{"compound": "dissociative electron attachment to gas-phase Pt(OH) giving Pt⁻ + OH", "method": "B2GP-PLYP-D3(BJ)//ωB97X-D3(BJ)", "remark": "not checked against measurements", "0 K thermochemical limit for the reaction [eV]": 1.01}
{"compound": "supported Rh_6 cluster on bare m-HfO2(-111)", "system": "unreacted with the surface", "method": "rev-vdW-DF2", "remark": "the same calculation in r2SCAN+rVV10 missed its lab check", "energy of the heaped or upright form less the flat-lying form [eV]": -1.39}
{"compound": "CH2NH2 adsorbed on Al-terminated γ-TiAl(110)", "method": "rev-vdW-DF2", "total net Bader charge summed over the adsorbate atoms [e]": -0.81, "work function change upon adsorption at one adsorbate per 1.37 nm² [eV]": -0.46, "highest harmonic vibrational frequency of the adsorbate [cm-1]": 3364}
{"compound": "TiO2 (structure type α-PbO2) with Sn-for-Ti substitution at a level of 5 Sn per 8 f.u.", "system": "one quasi-random cell, stress-free, space group P1", "method": "r2SCAN+rVV10", "remark": "not checked against measurements; the α-PbO2-type cell's phonons weren't tested", "smallest lattice constant [angstrom]": 4.664, "intermediate unit-cell length [angstrom]": 5.089, "largest lattice constant [angstrom]": 5.667, "V/Z [Å³]": 33.62, "maximum displacement d_max from ideal sites [angstrom]": 0.15}
{"compound": "t-HfO2 (101) slab in vacuum (P42/nmc, 6 cation layers)", "system": "indexed on a 3.6 × 3.6 × 5.2 Å cell, bare, doped with 1 Si for Hf per 45 Å² cell, dopants in the middle layers", "method": "r2SCAN+rVV10", "remark": "not checked against measurements", "mean effective coordination number (ECoN) of Si": 4.0, "mean Si bond distance [angstrom]": 1.689, "average Bader effective charge of Si [e]": 3.20, "avg. bond-vector change (far from dopants) [angstrom]": 0.09}
{"compound": "sinoite (disilicon dinitride oxide)", "system": "Rh-for-Si substitution", "method": "DFT-r2SCAN", "remark": "the spin is unsure", "unpaired electron count at charge +1": 0.0, "unpaired electron count at charge 0": 1, "unpaired electron count at charge -3": 2, "unpaired electron count at charge -4": 1, "Rh local moment for q = 0 (PAW sphere) [μ_B]": 0.58, "Rh local moment for q = -3 (PAW sphere) [μ_B]": 1.26}
{"compound": "gas-phase reaction SeH(OtBu) → Se + tBuOH", "method": "ωB97M(2)//PBE0-D3(BJ)", "remark": "not checked against measurements", "reaction enthalpy change, ΔH_rxn (298 K) [kJ mol⁻¹]": 97.1}
{"compound": "aqueous cleavage of the Si-O bond of Si(OSi(OH)3)2F-OSi(OH)3 (a cluster model of SiO2) by OH⁻", "system": "3 further explicit waters, etchant at 1 mol/L, associative path", "method": "ωB97M-V/SMD//B3LYP-D4", "remark": "this method missed its lab check; the change with temperature is unreliable", "effective activation Gibbs energy at 80 °C (maximum rise above the lowest preceding minimum, reactants included) [kJ mol⁻¹]": 58.0, "log₁₀(k_TST/s⁻¹) per bond (80 °C, [etchant] = 1 M)": 4.3}
{"compound": "a-InGaZnO4 (cooling rate 270 K/ps)", "system": "Ga atom (bonded to 4 O; 3.28 Å from the defect) at interstitial H (charge +1; as a hydroxyl; nearest metals Zn at 2.5 Å, In at 2.8 Å, In at 2.8 Å, Ga at 3.0 Å and In at 3.1 Å)", "method": "HSE06 on r2SCAN geometries", "remark": "such values missed their lab check; a learned potential made the glass", "gallium-71 quadrupolar coupling C_Q [MHz]": 19.6}
{"compound": "aqueous cleavage of the In-O bond of In(OH)2(H2O)-OGa(OH)2(H2O) (a cluster model of an oxide of In, Ga, Zn or Sn, such as IGZO or ITO) by HF with H3O⁺", "system": "3 further explicit waters, etchant at 1 mol/L, its parts already together, a path on which the metal first binds the new group", "method": "ωB97M-V/SMD//B3LYP-D4", "remark": "this method missed its lab check; includes the metal's uptake of water; the metal may hold too few waters; forms with a further bridge, which can be much lower, were left out", "electronic energy of the pre-reaction complex with respect to the separated reactants [kJ mol⁻¹]": -202.9, "electronic energy of the first saddle point (In–F bond formation) measured from the separated reactants [kJ mol⁻¹]": -176.2, "Eel(intermediate) − Eel(separated reactants) with the bond intact and a new non-H2O ligand on the metal [kJ mol⁻¹]": -219.3, "electronic energy of TS2 (In-O bond cleavage) relative to the separated reactants [kJ mol⁻¹]": -164.2, "electronic energy ΔE of the product complex referenced to the free reactants [kJ mol⁻¹]": -198.6}
{"compound": "beta-silicon nitride", "system": "Ti-for-Si substitution, charge -1, spin 1/2, about Cs symmetry, nucleus: Si with 4 N at 1.73 to 1.74 Å, 4.58 Å from the atom with the most spin", "method": "PBEsol on HSE06 geometries", "spin-up minus spin-down electron count in the atom's Voronoi cell [electrons]": 0.005}
{"compound": "single Mo adatom at an Ta-substituted close-packed step of Mo(110), with every second edge atom replaced by Ta", "method": "transition-state theory on r2SCAN+rVV10", "remark": "this method missed its lab check on barriers; the slab's magnetism may be an artefact; the added element's arrangement is assumed", "step-down hop rate per path at 25 °C [s⁻¹]": 2.3e-24, "step-down hop rate per path at 100 °C [s⁻¹]": 4.3e-17, "step-down hop rate per path at 250 °C [s⁻¹]": 8.7e-09, "step-down hop rate per path at 400 °C [s⁻¹]": 0.00035}
{"compound": "shorted FeCAP made of (001)-oriented Pca21 Hf0.5Zr0.5O2 and (111)-oriented, titanium-terminated TiN electrodes", "system": "8 cation planes thick, ordered alloy, rock-salt TiN strained to fit the film, abrupt single-domain model, polarization counted from cubic fluorite, with 1 O added for each outermost cation at its top interface, polarized toward the top interface", "method": "LDA on r2SCAN+rVV10 geometries", "remark": "not checked against measurements; the reference film became distorted at an interface; includes any change in the interface's reconstruction", "uncorrected change in energy on oxygen uptake by the stoichiometric interface, with O2 at 0 K as reference [eV per O added]": -5.40}
{"compound": "Mn + Ge system (two neutral atoms in free space)", "system": "lowest electronic state found, positive if the Ge end is positive", "method": "scalar-relativistic r2SCAN", "μ at 2 Å separation [D]": -2.37, "μ at 2.2 Å separation [D]": -2.61}
{"compound": "gaseous Ti(MeCp)Br3⁺", "system": "doublet, cation of: tribromo(methylcyclopentadienyl)titanium", "method": "ωB97X-D3(BJ)", "zero-point vibrational energy (ZPVE) [eV]": 3.129}
{"compound": "one Mo atom on free-standing pristine monolayer GaS", "system": "at the transition state for passing through", "method": "r2SCAN+rVV10", "remark": "the spin state depends on the k-mesh; the top is a crossing of two electronic states; the highest hop lies on one face, not in the crossing", "Hirshfeld magnetic moment of Mo [μ_B]": 3.79, "total magnetic moment [μ_B]": 4}
{"compound": "interstitial H in amorphous In-Ga oxide (In:Ga = 1:5)", "system": "180-atom sample no. 1", "method": "HSE06 (relaxed in HSE06)", "remark": "a learned potential made the glass; not checked against measurements; the RPA puts such levels lower in energy", "E_CBM − ε(+1/-1) for the lowest-energy site at each q (hydride only at q = -1) [eV]": -0.47, "trap depth below EC of the (+1/-1) level, with the energetically preferred site taken for each charge [eV]": -0.38}
{"compound": "missing O atom with N added, near the boundary of amorphous HfO2 on amorphous In2O3", "system": "0.0 Å into the amorphous HfO2 from interface 1", "method": "HISS", "remark": "one site in one model; a lower structure may be missing; not checked against measurements", "energy gain on capture of a free N atom (positive if bound), Fermi level at the a-In2O3 conduction band minimum [eV]": 4.03}
{"compound": "amorphous SiO2 with 4.1 OH/nm²", "system": "reaction O-H* + HfCl4 → O-HfCl3* + HCl at a full inhibitor layer of butyltrihydroxysilane (bound by Si(nBu)(OH)3 + H* → SiC4H11O2* + H2O; 2.8 per nm²), 1.45 nm² cell, gas at 10 Pa", "method": "transition-state theory on optB88-vdW//r2SCAN+rVV10", "remark": "not checked against measurements; one patch of a glass that a learned potential made; the slab has a lower form; with estimated vibrations", "log10 of the site-normalized net reaction rate in s⁻¹ at 150 °C, with competing channels neglected": -1.9, "log10 of the site-normalized net reaction rate in s⁻¹ at 250 °C, with competing channels neglected": 0.8, "log10 of the site-normalized net reaction rate in s⁻¹ at 350 °C, with competing channels neglected": 2.3}
{"compound": "the reaction AlH(Me-amd)* → Al(Me-amd)* + H* on Co(0001)", "system": "Me-amd: N,N'-dimethylacetamidinate", "method": "harmonic transition-state theory on r2SCAN+rVV10//rev-vdW-DF2", "remark": "the same calculation in rev-vdW-DF2 missed its lab check on barriers", "base-10 logarithm of the forward reaction rate constant in s⁻¹ at 200 °C": 4.0, "base-10 logarithm of the forward reaction rate constant in s⁻¹ at 300 °C": 5.3, "base-10 logarithm of the forward reaction rate constant in s⁻¹ at 400 °C": 6.2, "lg(k_rev/s⁻¹) at 300 °C, site-normalised, unit coverages": 4.0}
{"compound": "freestanding ZrO2 membrane with (100) faces and 6 cation layers, derived from the antipolar orthorhombic Pbca polymorph", "system": "indexed on a 10.1 × 5.3 × 5.1 Å cell, with 4 H2O taken up on each face per 27 Å² cell", "method": "r2SCAN+rVV10", "remark": "not checked against measurements", "effective co-ordination number of cation layer 1, counting inwards from each face and averaging the two": 6.8, "effective co-ordination number of cation layer 2, counting inwards from each face and averaging the two": 6.8, "effective co-ordination number of cation layer 3, counting inwards from each face and averaging the two": 6.8}
{"compound": "Σ67 (337)[1-10] symmetric tilt grain boundary in rock-salt TaC", "method": "DFT-PBEsol", "remark": "not checked against measurements", "grain boundary formation energy [J/m2]": 2.451}
{"compound": "an isolated pair of neutral Mn and Ag atoms", "system": "lowest electronic state found, the interaction energy over the bare nuclei's repulsion", "method": "scalar-relativistic r2SCAN", "remark": "not checked against measurements", "φ(r = 2 Å)": 2.47e-05, "φ(r = 2.2 Å)": -0.000120, "φ(r = 2.4 Å)": -0.000186}
{"compound": "reaction TiCpCl3* + SiI3* → TiCpCl2* + SiClI3* on Si-terminated C54-TiSi2(111)", "method": "optB88-vdW//rev-vdW-DF2", "remark": "the same calculation in rev-vdW-DF2 missed its lab check; DFT didn't follow the whole path; further bonds break past the saddle", "activation energy relative to the separately adsorbed reactants [eV]": 0.85}
{"compound": "the gas-phase reaction HCl + SiH3OSiOSiH3 → SiHCl(OSiH3)2", "system": "second reactant: a molecular model of a twofold Si, which is a silylene; surface modeled: silica", "method": "PW6B95-D3(BJ)//ωB97X-D3(BJ)", "remark": "not checked against measurements", "enthalpy change from reactants to products at 298 K [kJ mol⁻¹]": -242.7}
{"compound": "gaseous [Mo(NMe2)5]2", "method": "PBE0-D3(BJ)", "remark": "a ground state's spin is unsure", "dipole moment of the molecule, μ [D]": 0.02, "energy of the highest occupied molecular orbital [eV]": -4.43, "theoretical HOMO–LUMO gap [eV]": 2.81, "ZPE [kJ mol⁻¹]": 2159.8, "S°_298 [J/(mol K)]": 1134, "harmonic vibrational frequency of the most intense IR band [cm-1]": 2973}
{"compound": "rutile-type TiO2 with 2 substitutional Al on the Ti sublattice and 1 vacancy on the O sublattice per 12-formula-unit cell", "system": "one quasi-random cell, stress-free, space group P1", "method": "r2SCAN+rVV10", "remark": "not checked against measurements", "relative contribution of O orbitals to the VB edge": 0.98, "proportion of the conduction band edge derived from titanium states": 0.94, "proportion of the conduction band edge derived from oxygen states": 0.06}
{"compound": "CHCHC(ads) → CHC(ads) + CH(ads) on O-covered Rh(111), initial O coverage 7.9 atoms nm⁻²", "system": "1.01 nm² cell", "method": "harmonic transition-state theory on r2SCAN+rVV10//rev-vdW-DF2", "remark": "the same calculation in rev-vdW-DF2 missed its lab check on clean surfaces' barriers; the layer rearranges into a higher form than its reference, and a lower one may exist; the search may have missed a lower arrangement of the layer; the slab's lower magnetic state isn't used", "base-10 logarithm of the forward reaction rate constant in s⁻¹ at 200 °C": -2.1, "base-10 logarithm of the forward reaction rate constant in s⁻¹ at 300 °C": 0.6, "base-10 logarithm of the forward reaction rate constant in s⁻¹ at 400 °C": 2.5, "lg(k_rev/s⁻¹) at 300 °C, site-normalised, unit coverages": 2.7}
{"compound": "oxygen vacancy in amorphous Ga2O3", "system": "180-atom sample no. 7, Fermi level at the conduction band minimum, against ½O2", "method": "HSE06 (relaxed in HSE06)", "remark": "a learned potential made the glass; not checked against measurements; corrected for the glass's own relaxation", "min. E_f over sites (charge state 0) [eV]": 2.65}
{"compound": "Al(CH3)3 adspecies on the Al termination of Al3Ta(110)", "method": "detailed balance with unit sticking on optB88-vdW//rev-vdW-DF2", "remark": "the same calculation in rev-vdW-DF2 missed its lab check on binding energies; some starts fell apart, so it may be short-lived", "log10(kd/s⁻¹) for desorption at 200 °C": 7.0, "log10(kd/s⁻¹) for desorption at 300 °C": 9.0, "log10(kd/s⁻¹) for desorption at 400 °C": 10.3}
{"compound": "rock salt Al0.67Sc0.33N with Ca on 2.08% of the cation sites and Hf on 2.08% of the cation sites", "system": "stress-free, one quasi-random Al30Sc16HfCaN48 cell", "method": "r2SCAN+rVV10", "remark": "not checked against measurements", "lattice parameter a [angstrom]": 4.244}
{"compound": "amorphous Ga-Zn-O with Ga:Zn = 1:1", "system": "O atom (bonded to 1 Ga and 3 Zn; 2.90 Å from the defect) at interstitial H (charge -1; as H on metal; nearest metals Ga at 1.6 Å, Ga at 2.2 Å, Ga at 3.0 Å, Zn at 3.1 Å and Zn at 3.3 Å)", "method": "LAK on r2SCAN geometries", "remark": "such values missed their lab check; a learned potential made the glass; usually not the lowest form at this charge", "C_Q (e²qQ/h) of ¹⁷O [MHz]": 2.49}